{"formula": "hydroxylated α-Al2O3(0001), with 15.3 bridging OH per nm²", "case": "reaction O-H* + CoCp(CO)2 → O-Co(CO)2* + CpH (first ligand exchange), 1.37 nm² cell", "xc": "rev-vdW-DF2//r²SCAN+rVV10", "remark": "r2SCAN+rVV10 missed its lab check on barriers; includes a rearrangement after desorption", "overall energy barrier including desorption (largest rise from any state to a later one) [eV]": 2.52}